DFT results

| compound | method | remark | binding energy at the most stable site, relative to the free atom (positive = bound) [eV] | energy of the transition state for crossing the sheet, with the free atom as zero [eV] | energy change from an adatom on the pristine sheet to the most stable site [eV] | energy difference between the penetration transition state and an adatom on the pristine sheet, positive if the transition state is higher [eV] |
|---|---|---|---|---|---|---|
| Bi adatom on a free-standing 1H-MoTe$_{2}$ monolayer containing a single top-layer Te vacancy | rev-vdW-DF2 on r²SCAN+rVV10 geometries | the same calculation in r2SCAN+rVV10 missed its lab check | 3.75 | 1.74 | -3.30 | 2.20 |